First-principles data

Crystal & Space group & System & Method & Remark & Result \\
\hline
low-density a-InGaZnO$_{4}$ (ρ = 4.75 g/cm³) & - & O atom (bonded to 2 In and 2 Zn; 3.33 Å from the defect) at an O vacancy holding one H (charge -1; as H on metal; the missing O was bonded to 2 In and 1 Ga; nearest metals Ga at 1.9 Å, In at 2.0 Å, In at 2.2 Å, Zn at 3.3 Å and Zn at 3.4 Å) & LAK on r2SCAN geometries & such values missed their lab check; a learned potential made the glass; the structure isn't a minimum in HSE06; metals trap two of the electrons, and in HSE06 such forms are almost never as stable as charge +1 & ¹⁷O NMR quadrupolar coupling parameter C_Q 3.73 MHz \\
reaction Rh(EtCp)(chd)* + O* → Rh(chd)* + cyclo[C(CH2CH3)(O)CHCHCHCH]* on Rh(111) & - & chd: 1,3-cyclohexadiene & RPBE//rev-vdW-DF2 & the path may rise further; a lower path, on which other bonds change too, may exist; only an estimate, as no saddle converged & E$_{TS}$ − E$_{IS}$, with the reactants adsorbed separately as the initial state 0.96 eV \\
gaseous Zn(N(CH3)2)(C2H5) & - & - & ωB97X-D3(BJ) & - & dipole moment 0.35 D \\
H-terminated Si(110) (one H per top Si atom) with 4.8 H per nm² additionally adsorbed & - & removal of one surface atom as SiH4(g), in-plane supercell area: 1.25 nm2 & rev-vdW-DF2//r2SCAN+rVV10 & not checked against measurements; a rebuilt layer, which a real surface needn't reach; an upper bound & removal energy at the easiest site found, with any ligands taken from the surface 0.72 eV \\
a-SiO$_{2}$ (4.1 OH/nm²) & - & band of the antisymmetric C-H stretch of CH3 bonded to C (6 modes per cell) at the reacting site after the step O-H* + Hf(NEtMe)4 → O-Hf(NEtMe)3* + HNEtMe, slab model with a cell area of 1.5 nm² & rev-vdW-DF2 & such values missed their lab check in r2SCAN+rVV10; one small patch, and a learned potential made the glass; the product may have lower forms & intensity-weighted band center in the harmonic approximation 3006 cm-1 \\
the gas-phase addition RuO4 + CH3OH → RuO2(OHCH2O)(OH) & - & - & transition-state theory with Eckart tunneling on PBE0-D3(BJ)//ωB97X-D3(BJ) & not checked against measurements; spin-contaminated; may be far slower at low pressure & log10(k$_{∞}$/cm³ molecule⁻¹ s⁻¹) at 100 °C -20.2; log10(k$_{∞}$/cm³ molecule⁻¹ s⁻¹) at 200 °C -18.7; log10(k$_{∞}$/cm³ molecule⁻¹ s⁻¹) at 300 °C -17.6; log10(k$_{∞}$/cm³ molecule⁻¹ s⁻¹) at 400 °C -16.8 \\
Si–N bond cleavage in Si(OH)$_{3}$-NHSi(CH$_{3}$)$_{3}$ (a cluster model of SiCN) by HF in aqueous solution & - & with 3 extra explicit water molecules and 1 M etchant, via an associative route & ωB97M-V/SMD//B3LYP-D4 & this method missed its lab check; the change with temperature is unreliable; ωB97M-V's Si-N barriers are far below those from measured etch rates & Δ‡G at 80 °C (greatest increase from the reactants or any preceding local minimum) 34.0 kJ/mol; per-bond log10 TST rate (rate in s⁻¹) for 1 M etchant at T = 80 °C 7.8 \\
clean ruthenium (0001) surface & - & reaction AcOH → OAc* + H* (by O-H scission; AcOH = acetic acid), cell footprint 1.01 nm², gas pressure set to 10 Pa & transition-state theory on rev-vdW-DF2//r2SCAN+rVV10 & this method missed its lab check on sticking probabilities; assumes that the H is carried off; with estimated vibrations & lg(r$_{net}$ / s⁻¹) per site, competing pathways excluded, T = 150 °C 4.5; lg(r$_{net}$ / s⁻¹) per site, competing pathways excluded, T = 250 °C 4.5; lg(r$_{net}$ / s⁻¹) per site, competing pathways excluded, T = 350 °C 4.4; lg(r$_{net}$ / s⁻¹) per site, competing pathways excluded, T = 450 °C 4.3 \\
bare Mo(110) & - & CF3COOH adsorbed, 1.12 nm² cell & r2SCAN+rVV10 & - & d(C_ads–Mo_surf), shortest 2.21 Å; d(O_ads–Mo_surf), shortest 2.15 Å; maximum adsorption-induced C–O bond stretching in the molecule 18 %; net molecular charge in the adsorbed state (Bader partitioning) -1.16 e \\
surface reaction CHNH$_{2}$_ads → NH$_{2}$_ads + CH_ads at the Ni/Si-terminated (111) surface of NiSi & - & - & rev-vdW-DF2 & not checked against measurements & reaction energy for separately adsorbed reactants and products -0.51 eV \\
gas-phase dissociative ionization e⁻ + SiMe3(NHMe) → SiMe2(NHMe)⁺ + CH3 + 2 e⁻ & - & - & ωB97M-V//ωB97X-D3(BJ) & not checked against measurements & thermochemical reaction threshold ΔE(0 K) 9.35 eV \\
zinc-blende aluminium phosphide & F$\bar{4}$3m & B$_{P}$ & HSE06 hybrid DFT & - & ZPL (h⁺ capture at q = -2) 1.34 eV; relaxation energy for hole capture in charge state -2 0.36 eV; mean phonon energy of the q → q + 1 hole-capture transition with q = -2 45 meV; lower-bound estimate of the Huang–Rhys parameter S for hole trapping in charge state -2 7.8; classical nonradiative hole-trapping barrier (defect charge -2 before capture) 0.67 eV; luminescence peak if a centre of charge -2 captures a hole radiatively 0.98 eV \\